DFT results

According to rev-vdW-DF2, tetragonal SnGeO2 (P4/nmm) (-0.75% biaxial strain in the (001) plane) has a cell length a of 3.701 Å, a lattice constant c of 9.265 Å, a D_calc of 5.844 g/cm^3, an average nearest-neighbor distance ⟨dNN⟩ of 2.157 Å, a smallest first-neighbour distance of oxygen of 2.103 Å and a maximum distance from O to its first-shell neighbors of 2.211 Å.
At the PBEsol level, orthorhombic Si3C2Ge (Pmm2) (-0.8% biaxial strain in the (010) plane) (remark: doubtful: the k-mesh, or the interpolation on it, may be too coarse) shows a cell length a of 3.064 Å, a lattice parameter b of 10.63 Å, a lattice constant c of 4.767 Å, a D_calc of 3.869 g/cm^3, an average nearest-neighbor distance ⟨dNN⟩ of 1.978 Å and a smallest first-neighbour distance of germanium of 2.313 Å.
Experiment gives LiH (Fm-3m) a = 4.086 Å (NaCl type) and a density of 0.77 g/cm³ (rock-salt). At the PBEsol level, rock salt LiH shows a cell length a of 3.980 Å, a D_calc of 0.837 g/cm^3 and an average nearest-neighbor distance ⟨dNN⟩ of 1.990 Å.
At the PBE+D3(BJ) level, monoclinic tungsten molybdenum vanadium telluride (WMo2VTe8) (Pm) shows a cell length a of 6.319 Å, a lattice parameter b of 3.469 Å, a lattice constant c of 13.10 Å, a D_calc of 8.391 g/cm^3, an average nearest-neighbor distance ⟨dNN⟩ of 2.714 Å and a cell angle beta (conventional cell) of 93.97 degrees.